{"compound": "pseudomorphic Si0.5Ge0.5 on Si(001)", "system": "Si atom (bonded to 3 Si at 2.35 to 2.39 Å; 2.1 Å from the defect's centre; 0.7 Å into the Si0.5Ge0.5 from the interface) at a Si vacancy (charge -1; spin moment 1 μB; 2.1 Å into the Si0.5Ge0.5 from the interface) in a stack", "method": "PBEsol ΔSCF on HSE06 geometries", "remark": "atoms' shifts narrowly missed their lab check; one small model of the interface; the frozen core made Si's shifts 12% too large in test molecules", "initial-state part of the Si 2p shift (relative to the same atom without the defect) [eV]": -0.29}
{"compound": "SiO2 on Si(001) under 1.5% biaxial tension", "system": "Si atom (bonded to 4 Si at 2.36 to 2.63 Å; 2.1 Å from the defect's centre; 3.4 Å into the Si from the interface) at a Si vacancy (charge -1; spin moment 1 μB; 2.1 Å into the Si from the interface) in a stack", "method": "PBEsol ΔSCF on HSE06 geometries", "remark": "atoms' shifts narrowly missed their lab check; one small model of the interface; atoms move off their sites; the frozen core made Si's shifts 12% too large in test molecules", "initial-state part of the Si 2p shift (relative to the same atom without the defect) [eV]": -0.69, "final-state (screening) part of the Si 2p shift (relative to the same atom without the defect) [eV]": -0.09}